Calculated properties

With BEEF-vdW, we obtain for a substitutional Cu impurity at the Au site in intermetallic Ti₃Co₂Au₃ in P6̄2m, #189 (1 in 9) (remark: doubtful: it includes the strain energy of another functional's geometry) a substitution energy E_sub of 0.34 eV.
With DFT-HSE06, we obtain for a substitutional Cu impurity at the Pd site (next to 4 Ag and 8 Pd) in intermetallic Pd₄Ag in C2/m, #12 (1 in 28) a DOS within ~0.4 eV of EF of 0.926 states/eV per atom.
With SevenNet-0 (machine-learned potential), we obtain for a (010) slab of Sc₃TeSe in P2₁/m, #11 (7.8 Å film) an E_surf of 0.75 J/m^2.
Calculations on WSi₂C₃ in Imm2, #44 with DFT-r2SCAN yield a lattice parameter a of 3.034 angstrom, a lattice parameter b of 9.607 angstrom, a unit-cell parameter c of 4.612 angstrom, a crystal density of 6.818 g/cm3, an average nearest-neighbor distance of 1.903 angstrom and a minimum distance between any two atoms of 1.874 angstrom.
Calculations on Li2AgAsSe3S in Cm with MVS yield a me* of 0.51 m_0.
Calculations on CuIn₂Se₃Cl in P1, #1 with DFT-HSE06 yield a calculated largest energy gap near the Fermi level of 1.656 eV and a calculated E_gap (HOMO-LUMO) of 1.656 eV.
Calculations on a neutral Ag vacancy in AgZnIn in P3m1 (27-atom cell) with DFT-r2SCAN yield an average outward relaxation of the first-neighbor shell around the defect of -0.100 angstrom and a largest atomic shift in the host crystal of 0.362 angstrom.
Calculations on a (100) slab of intermetallic WCo₂Pt in I4̄m2, #119 (9.1 Å film) with SevenNet-l3i5 (machine-learned potential) yield an E_surf of 2.58 J/m^2.
With vdW-DF-cx, we obtain for Ti3Te2 in I4/mmm a DOS within ~0.2 eV of EF of 0.834 states/eV per atom.
With DFT-PBEsol, we obtain for the yttrium silver aluminum germanide Y₃AgAl₃Ge₂ in P6̄2m, #189 a lowest optical phonon frequency at Γ (imaginary shown as negative) of 93.66 cm⁻¹.
Calculations on Cd2Zn2S3Se in P2 with RS-DDH yield a calculated largest energy gap near the Fermi level of 2.558 eV and a calculated E_gap (HOMO-LUMO) of 2.558 eV.
With TM, we obtain for CsKLaBiSe₄ in P2/m, #10 (remark: doubtful) a me* of 0.32 m_0.